Simulation summary

According to r2SCAN meta-GGA, the (001) surface of ThMn2Ge2 (I4/mmm) has a surface energy of 1.47 J/m2.